Simulation summary

[DD-PBE0 on HSE06 geometries] wurtzite AlN in P63mc, Ge on Al's site next to Hf on Al's site, charge +1, spin 1/2, about C1 symmetry, nucleus: Al with 4 N at 1.88 to 1.90 Å, 5.3 Å from the atom with the most spin (remark: this charge is never the stable one; the isotropic part lacks core polarization): a_iso(²⁷Al) = 17.4 MHz, ²⁷Al anisotropic hyperfine constant b (A∥ = a + 2b) = 0.95 MHz